According to RPBE//rev-vdW-DF2, the reaction WO((CH3)3CN)* → W((CH3)3CN)* + O* on W(110) (remark: this method puts whole depositions too far uphill; a bond is so stretched that an adsorbate may be little more than its pieces; a ligand is bound by another atom than usual) has a reaction energy with each species adsorbed separately of 0.06 eV.